At the r2SCAN meta-GGA level, a Zn atom (bonded to 4 O and 1 H; to 4 O without the defect; 1.59 Å from the defect) at an O vacancy holding one H (charge +1; as H on metal; the missing O was bonded to 1 In, 1 Ga and 2 Zn; nearest metals Zn at 1.6 Å, In at 2.0 Å, Ga at 2.5 Å, Zn at 3.1 Å and Zn at 3.3 Å) in amorphous phase of In-Ga-Zn-O with 1:1:2 cation stoichiometry (remark: such values missed their lab check; a learned potential made the glass; includes a lasting rearrangement of the glass; the sign means little, as η is near 1) shows a ⁶⁷Zn C_Q of 16.3 MHz and a ηQ of 0.95.